Calculated properties

Pbcn Hf₀.₅Zr₀.₅O₂ (101) slab in vacuum (8 cation layers), cations ordered in alternating Hf and Zr planes, 3 H₂O added to each face of the 41 Å² surface cell, Miller indices for a 4.9 × 5.7 × 5.2 Å cell
functional: r2SCAN+rVV10
remark: not checked against measurements
bulk-referenced out-of-plane strain between cation planes 1 and 2 (labeled from the surface, two-face average): 3.2 %
bulk-referenced out-of-plane strain between cation planes 2 and 3 (labeled from the surface, two-face average): -1.5 %
bulk-referenced out-of-plane strain between cation planes 3 and 4 (labeled from the surface, two-face average): 0.8 %
bulk-referenced out-of-plane strain between cation planes 4 and 5 (labeled from the surface, two-face average): -0.6 %

zb-ZnO (F-43m) (110) free-standing film of 10 cation layers, indices based on a 4.5 × 4.5 × 4.5 Å unit cell, 2×2 supercell, coverage of 3 H₂O per 58 Å² on each side
functional: r2SCAN+rVV10
remark: not checked against measurements
bulk-referenced out-of-plane strain between cation planes 1 and 2 (labeled from the surface, two-face average): 9.7 %
bulk-referenced out-of-plane strain between cation planes 2 and 3 (labeled from the surface, two-face average): -3.5 %
bulk-referenced out-of-plane strain between cation planes 3 and 4 (labeled from the surface, two-face average): 1.5 %
bulk-referenced out-of-plane strain between cation planes 4 and 5 (labeled from the surface, two-face average): -1.0 %
bulk-referenced out-of-plane strain between cation planes 5 and 6 (labeled from the surface, two-face average): 0.8 %

freestanding (001)-oriented tetragonal ZrO₂ (P42/nmc) thin film with a thickness of 6 cation layers, 1 oxygen per 26 Å² of each face exchanged for 2 fluorine apiece, indices for lattice parameters 3.6, 3.6 and 5.2 Å
functional: r2SCAN+rVV10
remark: not checked against measurements; the film left that phase as it relaxed, and what it became depends on the search
bulk-referenced out-of-plane strain between cation planes 1 and 2 (labeled from the surface, two-face average): 3.1 %
bulk-referenced out-of-plane strain between cation planes 2 and 3 (labeled from the surface, two-face average): 3.1 %
bulk-referenced out-of-plane strain between cation planes 3 and 4 (labeled from the surface, two-face average): 3.1 %

slab model of the orthorhombic Pca21 HfO₂ (001) surface (free-standing, 4 cation layers), polar along c, 1×2 lateral cell, O²⁻ excess on the positive face and equal deficit on the negative face, each 1 per 52 Å²
functional: r2SCAN+rVV10
remark: not checked against measurements; it may have no barrier to the lower form; only metastable
percentage change from bulk in the separation of cation layers 1 and 2 (labelled from the positively polarised face): -3.8 %
percentage change from bulk in the separation of cation layers 2 and 3 (labelled from the positively polarised face): -0.6 %
percentage change from bulk in the separation of cation layers 3 and 4 (labelled from the positively polarised face): -3.1 %

free-standing GeO₂ in the rutile structure (P42/mnm, (100) slab, thickness = 6 cation layers), (2×2) surface cell of 51 Å², 3 HF adsorbed per side
functional: r2SCAN+rVV10
remark: not checked against measurements; sensitive to the arrangement of H
deviation of the cation interplanar spacing d_1,2 from its bulk value (planes indexed from the higher-vacuum-level surface): 0.2 %
deviation of the cation interplanar spacing d_2,3 from its bulk value (planes indexed from the higher-vacuum-level surface): -0.1 %
deviation of the cation interplanar spacing d_3,4 from its bulk value (planes indexed from the higher-vacuum-level surface): -0.1 %
deviation of the cation interplanar spacing d_4,5 from its bulk value (planes indexed from the higher-vacuum-level surface): -0.1 %
deviation of the cation interplanar spacing d_5,6 from its bulk value (planes indexed from the higher-vacuum-level surface): 0.0 %

freestanding corundum-type Al₂O₃ (α phase, R-3c) nanosheet with (10-10) faces and a thickness of 12 cation layers, indices referred to a 4.8 × 4.8 × 13.0 Å cell, 2 × (2 N substituting for 3 O) per 62 Å² surface cell on each side
functional: r2SCAN+rVV10
remark: not checked against measurements
bulk-referenced out-of-plane strain between cation planes 1 and 2 (labeled from the surface, two-face average): -3.0 %
bulk-referenced out-of-plane strain between cation planes 2 and 3 (labeled from the surface, two-face average): 4.1 %
bulk-referenced out-of-plane strain between cation planes 3 and 4 (labeled from the surface, two-face average): 1.7 %
bulk-referenced out-of-plane strain between cation planes 4 and 5 (labeled from the surface, two-face average): -1.0 %
bulk-referenced out-of-plane strain between cation planes 5 and 6 (labeled from the surface, two-face average): 0.8 %
bulk-referenced out-of-plane strain between cation planes 6 and 7 (labeled from the surface, two-face average): -0.7 %